Simulation summary

Cd3Mg2S3Se2 in #44, (100) surface, 8.3 Å film; AM05; electron affinity 3.79 eV
Al5P4Sb in #8, (010) surface, 7.9 Å film; hybrid DFT (HSE06); electron affinity 4.12 eV
ilmenite NiTiO3 in R-3, (11-20) surface, 5.0 Å film; DFT-PBEsol (remark: not the ground state); electron affinity 5.58 eV
Ga4BAs4Sb in #160, (11-20) surface, 7.9 Å film; DFT-PBEsol; electron affinity 4.16 eV
TiLiCsF6 in #149, (11-20) surface, 5.3 Å film; MS-B86bl; electron affinity 3.21 eV
Zn3Mg2S4Se in #119, (100) surface, 5.8 Å film; DFT (r2SCAN); electron affinity 3.22 eV
CdHgTe2 in Pnma, (001) surface, 6.0 Å film; DFT-PBEsol; electron affinity 4.15 eV
Sc4YN5 in #12, (100) surface, 18.6 Å film; DFT-PBEsol; electron affinity 3.61 eV